Calculated properties

When Nb3As [Pm-3n] is calculated with DFT-r2SCAN, the N(E) within ~0.2 eV of EF is 0.507 states/eV per atom.
We ran r2SCAN+SOC on TiWAl [Fmm2] and found that its N(E) within ~0.2 eV of EF is 0.769 states/eV per atom.
When Pd3W [P63/mmc] is calculated with DFT-HSE06, the N(E) within ~0.2 eV of EF is 0.559 states/eV per atom, the arithmetic mean of the Voigt and Reuss shear moduli is 91.34 GPa, the Young's modulus E in the Hill approximation is 243.6 GPa, the second-order elastic constant C11 is 383.2 GPa, the second-order elastic constant C12 is 203.6 GPa and the second-order elastic constant C13 is 147.6 GPa.
We ran DFT (LDA) on TiZrSe4 [P2/m] (-2% [010] uniaxial strain) and found that its N(E) within ~0.2 eV of EF is 0.237 states/eV per atom.
We ran r2SCAN+rVV10 on Ni2PtGe4 [R-3m] and found that its N(E) within ~0.2 eV of EF is 0.313 states/eV per atom.
We ran DFT-HSE06 on Sn4Cu2Ni [C2/m] (-1% [001] uniaxial strain) and found that its N(E) within ~0.2 eV of EF is 0.264 states/eV per atom.
When WNi2 [P6/mmm] is calculated with DFT (LDA), the N(E) within ~0.2 eV of EF is 0.757 states/eV per atom and the Fermi velocity averaged over the Fermi surface is 4.358 10⁵ m/s.
We ran r2SCAN+D4+SOC on LaGaAl [C2/m] and found that its N(E) within ~0.2 eV of EF is 0.415 states/eV per atom.
We ran WC on Ga5PdSc [P4/mmm] and found that its N(E) within ~0.2 eV of EF is 0.339 states/eV per atom.
We ran r2SCAN+SOC on Sn2VSe4Te2 [C2/m] (remark: not the ground state) and found that its N(E) within ~0.2 eV of EF is 0.591 states/eV per atom, its max. atomic spin moment ms is 1.848 μ_B and its maximum absolute local orbital moment is 0.064 μ_B.
When Sc3S4 [I4/mmm] (-0.8% (100) biaxial strain) is calculated with r2SCAN+D3(BJ), the N(E) within ~0.2 eV of EF is 0.262 states/eV per atom, the strain energy per atom is 1.837 meV per atom and the direction-averaged in-plane stress σip (positive for tension) is -1.974 GPa.
We ran DFT-r2SCAN on Ga5AuZr3 [P-62m] and found that its N(E) within ~0.2 eV of EF is 0.767 states/eV per atom.
When IrV [P21/m] is calculated with DFT-r2SCAN, the N(E) within ~0.2 eV of EF is 0.908 states/eV per atom, the Fermi velocity averaged over the Fermi surface is 3.405 10⁵ m/s, the direction-averaged ωp is 5.108 eV and the mean ρ0 × λ over crystal directions is 8.140 10⁻¹⁶ Ω m².
When Zn3Cu2O5 [R3m] (using the Cd2Zn3O5 cell parameters) is calculated with DFT-HSE06, the N(E) within ~0.2 eV of EF is 0.308 states/eV per atom.
We ran DFT-r2SCAN on Co4NiTi [F-43m] (remark: doubtful) and found that its N(E) within ~0.2 eV of EF is 1.115 states/eV per atom, its spin polarization near EF is -63.23 % and its max. atomic spin moment ms is 1.798 μ_B.
We ran DFT-r2SCAN on Ag3CaSi2 [Cmmm] (using the CaAg3Ga2 cell parameters) and found that its N(E) within ~0.2 eV of EF is 0.315 states/eV per atom, its direction-averaged ωp is 5.781 eV and its mean ρ0 × λ over crystal directions is 13.74 10⁻¹⁶ Ω m².